Computed values

Compound, Space group, Theory, Calculated Eg [eV], observed
Ga2AlAsSb2, Imm2, HSE, 1.28, -
cubic VC, -, r2SCAN+rVV10, 0.00, "band gap 0 eV (NaCl type, a metal, no gap)"